Computed values

Q: What does r²SCAN give for an O atom (bonded to 1 In and 2 Ga; 2.71 Å from the defect) at interstitial H (charge -1; as a hydroxyl; nearest metals In at 2.6 Å, In at 2.6 Å, In at 2.6 Å, Ga at 2.8 Å and In at 2.9 Å) in amorphous In-Ga oxide (In:Ga = 2:1) (remark: not checked against measurements; a learned potential made the glass; it may ionize in a larger cell; metals trap two of the electrons, and in HSE06 such forms are almost never as stable as charge +1; without the cell's charged background, about 0.2 eV higher per unit of positive charge; with the core hole its sign may differ)?
A: The initial-state ΔBE(O 1s) vs. the O mean in the defect-free film is -0.41 eV and the initial-state ΔBE(O 1s) vs. the same atom without the defect is -0.14 eV.

Q: What does HSE06 on r2SCAN geometries give for a Zn atom (bonded to 5 O; 2.61 Å from the defect) at an O vacancy holding two H (charge +2; as one H on metal and a hydroxyl; the missing O was bonded to 3 In and 1 Zn; nearest metals In at 2.0 Å, Zn at 2.3 Å, In at 2.4 Å, In at 2.8 Å and Zn at 2.8 Å) in amorphous oxide with a metal composition of In:Ga:Zn = 2:1:3 (remark: such values missed their lab check; a learned potential made the glass)?
A: The QCC C_Q for Zn-67 is 13.8 MHz.

Q: What does ωB97X-D3(BJ) give for the transition state of the gas-phase ligand exchange MoHCp(CO)3 + Zn(C2H5)2 → Mo(C2H5)Cp(CO)3 + ZnH(C2H5) (singlet path)?
A: The distance between the Zn and H atoms of the bond being made is 1.60 angstrom and the Mayer bond order of the forming Zn-H bond is 0.76.

Q: What does rev-vdW-DF2 give for Rh(CH3)(PF3)2* + H* -> Rh(PF3)2* + CH4* on Rh (100) (remark: the barrier may be far too high, as the path may not begin at the reactant's lowest pose)?
A: The transition-state Rh–C bond length for the bond being broken is 2.22 angstrom, the C···H distance in the TS geometry (bond making) is 1.58 angstrom, the absolute value of the transition-state imaginary frequency, frozen slab is 830 1/cm, the net atomic Bader charges summed over the adsorbate in the transition state is -0.04 e and the ΔE_ZPE‡ for the forward reaction is 0.02 eV.